When an H atom (neighbours In at 1.78 Å (which has 4 O); nearest O at 2.85 and 2.88 Å) at an O vacancy holding one H (charge -1; as H on metal; the missing O was bonded to 2 In and 2 Ga; nearest metals Ga at 2.3 Å, In at 2.3 Å, Ga at 2.5 Å, In at 2.7 Å and Ga at 2.8 Å) in amorphous In-Ga-O with In:Ga = 1:1 is calculated with r2SCAN meta-GGA (remark: such values missed their lab check, which had only other elements; a learned potential made the glass; it may ionize in a larger cell; metals trap two of the electrons, and in HSE06 such forms are almost never as stable as charge +1), the electric quadrupole coupling constant C_Q of the ²H nucleus is 0.054 MHz and the quadrupolar asymmetry parameter ηQ is 0.06. When an H atom (of a hydroxyl; nearest O at 1.039 and 1.48 Å; its O has Zn at 2.06 Å (which has 4 O), In at 2.08 Å (5 O), Zn at 2.26 Å (5 O)) at an O vacancy holding two H (charge +2; as one H on metal and a hydroxyl; the missing O was bonded to 3 In and 1 Zn; nearest metals In at 2.0 Å, Zn at 2.3 Å, In at 2.4 Å, In at 2.8 Å and Zn at 2.8 Å) in amorphous mixed oxide of indium, gallium and zinc in the atomic proportions 2:1:3 is calculated with r2SCAN meta-GGA (remark: such values missed their lab check, which had only other elements; a learned potential made the glass), the electric quadrupole coupling constant C_Q of the ²H nucleus is 0.120 MHz and the quadrupolar asymmetry parameter ηQ is 0.13.